rVV10 predicts that Ge<sub>Mo</sub> in 3R-molybdenum disulfide (1 of 16 replaced) has a substitution energy of 4.77 eV.
HISS+SOC predicts that the (010) surface of HfNbN2 [Pbcm] (10.5 Å film) has a work function of 3.49 eV.
LDA predicts that a neutral Te vacancy (site 5 of 7) in MgCd3Hg3Te7 [Cm] (42-atom cell) has a calculated gap between filled and empty levels of 0.159 eV.
PBEsol gives Sc<sub>6</sub>TeS<sub>4</sub> [C2/m] (remark: doubtful: the cell and its end members may not have kept one structure) an energy of mixing from Sc6S5 and Sc6Te5 in the C2/m structure of 25.67 meV/atom.
rev-vdW-DF2 predicts that neutral V<sub>S</sub> (site 6 of 7) in ordered W<sub>0.25</sub>Mo<sub>0.75</sub>S<sub>1.75</sub>Se<sub>0.25</sub> [Cm] (vs. pure elements, 24 atoms/cell) has a formation energy of 3.43 eV.
r²SCAN+SOC predicts that neutral C<sub>i</sub> in MoTa<sub>2</sub> [P-3m1] (36-atom supercell, Ta-rich conditions) (remark: doubtful: it includes the strain energy of another functional's geometry) has a formation energy of -0.61 eV.
HSE06 predicts that HfCoFeSi<sub>2</sub> [I-4m2] has a density of states within about 0.4 eV of the Fermi level of 0.288 states/eV per atom.
r²SCAN gives Sr<sub>2</sub>Sb<sub>2</sub>Te(100) surface [I4/mmm] (6.4 Å thick layer) a work function of 3.85 eV.
LDA predicts that PtMn<sub>3</sub>Nb<sub>2</sub> [P6<sub>3</sub>/mmc] has a density of states within about 0.4 eV of the Fermi level of 1.027 states/eV per atom.
HISS predicts that Al<sub>2</sub>CS [I-42d] has a calculated band gap of 2.98 eV.
PBEsol gives GaIn<sub>2</sub>NSb<sub>2</sub> [P3m1] (remark: without LO-TO splitting) a highest zone-center phonon frequency of 495 cm⁻¹.
PET-OMat-S (machine-learned potential) gives LaYBC2 [I4mm] a volume of 15.9 Å³ per atom.